Computed values

Calculations on Ca7Sb3N2 (space group I4/mmm) with r2SCAN+rVV10 yield a colour CIELAB (L*) of 54, a colour CIELAB (a*) of -2, a colour CIELAB (b*) of -11 and a colour CIELAB (C*) of 11.
With DFT-r2SCAN, we obtain for zirconium aluminum germanide (Zr$_4$AlGe) (space group P4/mcc, no. 124) an electrons per atom (filled shells, Zr 4d) of 3.1, a band centre from the Fermi level (filled shells, Zr 4d) of -1.19 eV, an electrons per atom (filled shells, Al 3p) of 2.4, a band centre from the Fermi level (filled shells, Al 3p) of -1.95 eV, an electrons per atom (filled shells, Ge 4s) of 1.3 and a band centre from the Fermi level (filled shells, Ge 4s) of -8.78 eV.
With r2SCAN+rVV10, we obtain for SrB2Cl8 (space group C2/c) a nearest neighbours (B–Cl) of 1.79 Å and a nearest neighbours (Sr–Cl) of 2.93 Å.
Calculations on C11H13N5 (space group C2/c) with r2SCAN+rVV10 yield a mean electron effective mass of 1.80 m_e.
Calculations on cerium hafnium oxide (Ce$_5$Hf$_2$O$_{12}$) (space group C2/m, no. 12) with r2SCAN+U yield a field gradient Vzz (Hf) of 12.3 ×10²¹ V/m², a field gradient's asymmetry (Hf) of 0.19, a quadrupole coupling size (Hf) of 1004 MHz and a highest NQR line (Hf) of 214 MHz.
With DFT-r2SCAN, we obtain for CaAsP (space group Cc) a mean Bader basin volume (Ca) of 14.5 Å³, a mean Bader basin volume (As) of 27.3 Å³ and a mean Bader basin volume (P) of 26.9 Å³.
With DFT-r2SCAN, we obtain for the Zr-Pd-Au compound ZrPd$_2$Au (space group I4/mmm, no. 139) a permittivity at 633 nm (ε1) of 16 and a permittivity at 633 nm (ε2) of 25.
With DFT-r2SCAN, we obtain for Hf$_5$Ge$_3$N (space group P6$_3$/mcm, no. 193) a reflectance (450 nm) of 44 %, a reflectance (550 nm) of 48 %, a reflectance (633 nm) of 45 % and a reflectance (650 nm) of 45 %.
Calculations on the Mg-Zr-Ni compound Mg$_2$ZrNi (space group P4mm, no. 99) with DFT-r2SCAN yield a resistivity times mean free path along worst axis of 14.3 ×10⁻¹⁶ Ω m² and a spin polarisation of current of -6 %.
Calculations on barium indium osmium oxide (BaInOsO$_6$) (space group P312, no. 149) with DFT-r2SCAN yield an energy above hull of 75 meV/atom, a cohesive energy of 5.04 eV/atom, a density of 6.24 g/cm³ and a formation energy with spin-orbit coupling of -1.751 eV/atom.
Calculations on V3SBr6Cl (space group Cm) with DFT-HSE06 yield a calculated least direct gap of 2.12 eV.
With DFT-r2SCAN, we obtain for the Sc-Zr-Cu compound Sc$_5$ZrCu$_4$ (space group P4/mmm, no. 123) a bulk modulus of 87 GPa.
With DFT-r2SCAN, we obtain for the V-Ru-Ir compound V$_4$Ru$_3$Ir (space group Pmmm, no. 47) a wavelength (dip in reflectance) of 510 nm and a reflectance (dip in reflectance) of 55 %.
Calculations on lanthanum cobalt oxide (La$_4$Co$_3$O$_{10}$) (space group P2$_1$/c, no. 14) with r2SCAN+U yield a states at the Fermi level per eV per atom of its element (La 5d) of 0.003, a states at the Fermi level per eV per atom of its element (La 4f) of 0.003, a states at the Fermi level per eV per atom of its element (Co 3d) of 0.15 and a states at the Fermi level per eV per atom of its element (O 2p) of 0.064.
With DFT-HSE06, we obtain for titanium tantalum oxide (TiTa$_3$O$_6$) (space group R$\bar{3}$, no. 148) a calculated band gap of 1.27 eV.
With DFT-r2SCAN, we obtain for magnesium aluminum germanide (Mg$_2$Al$_3$Ge) (space group R$\bar{3}$m, no. 166) a unscreened plasma energy of free electrons of 7.71 eV, a least unscreened plasma energy over polarisations of 7.37 eV, a lowest plasmon of 14.64 eV, a plasmonic quality −ε1/ε2 at 633 nm of 0.94, a sunlight absorbed by an opaque piece of 19 % and a daylight through a 10 nm film of 10 %.
Calculations on YbPd(CO$_3$)$_2$ (space group P$\bar{1}$, no. 2) with DFT-r2SCAN yield a states at Fermi level with spin-orbit coupling of 0.93 per eV per atom.
With r2SCAN shifted to the HSE06 gap, we obtain for PbCdTeO$_6$ (space group P$\bar{3}$1c, no. 163) a refractive index at long wavelengths of 2.06, an electronic permittivity of 4.23, a refractive index at 589 nm of 2.14, a birefringence at long wavelengths of 0.103, a birefringence at 589 nm of 0.090 and an onset of direct absorption at 1 per μm of 2.59 eV.
Calculations on CrTiAsO$_6$ (space group P$\bar{3}$1c, no. 163) with r2SCAN+U yield an electrons per atom (filled shells, Cr 3d) of 4.0, a band centre from the valence band top (filled shells, Cr 3d) of -2.28 eV, an electrons per atom (filled shells, Ti 3d) of 1.8, a band centre from the valence band top (filled shells, Ti 3d) of -3.72 eV, an electrons per atom (filled shells, As 4s) of 0.6 and a band centre from the valence band top (filled shells, As 4s) of -9.80 eV.
With r2SCAN+U, we obtain for Sr2NiRhO6 (space group I4/m) a distance to the next valence band of its spin of 0.00 eV.
Calculations on the Mn-Ga-Al compound Mn$_5$Ga$_2$Al (space group I4/mmm, no. 139) with DFT-r2SCAN yield a log moment slope with log volume of 1.15 and a hydrostatic bulk modulus of 70.8 GPa.
With DFT-r2SCAN, we obtain for the La-Ni-Pd compound La$_2$Ni$_2$Pd (space group P4/mbm, no. 127) a plasma frequency of 3.48 eV, a rms Fermi velocity of 3.95 ×10⁵ m/s, a resistivity times mean free path of 16.9 ×10⁻¹⁶ Ω m², a lowest plasma frequency of 3.21 eV, a highest plasma frequency of 3.98 eV and a resistivity times mean free path along best axis of 13.5 ×10⁻¹⁶ Ω m².
With r2SCAN+SOC, we obtain for Rb2B10O14(OH)4·H2O (space group P-1) a r2SCAN gap with the coupling of 6.58 eV.
Calculations on the Zr-Ti-Zn compound Zr$_4$TiZn$_3$ (space group P4/mmm, no. 123) with DFT-r2SCAN yield a mean Bader basin volume (Zr) of 18.5 Å³, a mean Bader basin volume (Ti) of 16.9 Å³ and a mean Bader basin volume (Zn) of 20.4 Å³.
Calculations on platinum diarsenide (PtAs$_2$) (space group Pnnm, no. 58) with DFT-r2SCAN yield an interband ε2 (3 eV) of 25 and an interband ε2 (5 eV) of 10.
With r2SCAN+rVV10, we obtain for rubidium lithium hafnium selenide (Rb$_2$Li$_2$HfSe$_4$) (space group C2/m, no. 12) a formation energy of -1.53 eV/atom.
Calculations on Ni$_3$VTe$_2$S$_2$ (space group Cmm2, no. 35) with DFT-r2SCAN yield a mean Bader basin volume (Ni) of 14.1 Å³, a mean Bader basin volume (V) of 10.0 Å³, a mean Bader basin volume (Te) of 31.7 Å³ and a mean Bader basin volume (S) of 23.4 Å³.
With DFT-r2SCAN, we obtain for PtAgAu2 (space group P4/mmm) a mean Bader basin volume (Pt) of 16.8 Å³, a mean Bader basin volume (Ag) of 15.5 Å³ and a mean Bader basin volume (Au) of 17.4 Å³.
Calculations on spinel Lu$_2$CdSe$_4$ with r2SCAN+rVV10 yield a nearest neighbours (Cd–Se) of 2.64 Å and a nearest neighbours (Lu–Se) of 2.79 Å.
Calculations on PrBiCu2O2Se2 (space group P4mm) with DFT-r2SCAN (remark: 4f levels left out) yield an energy above hull of 0.0 meV/atom, a density of 7.87 g/cm³ and a formation energy with spin-orbit coupling of -1.372 eV/atom.
With r2SCAN+rVV10, we obtain for lanthanum cobalt nitride (La$_2$CoN) (space group Immm, no. 71) a largest spin moment within a sphere of 1.39 μB.
With DFT-r2SCAN, we obtain for copper silicide (Cu$_7$Si$_2$) (space group P$\bar{3}$m1, no. 164) a states at the Fermi level per eV per atom of its element (Cu 3d) of 0.089 and a states at the Fermi level per eV per atom of its element (Si 3p) of 0.40.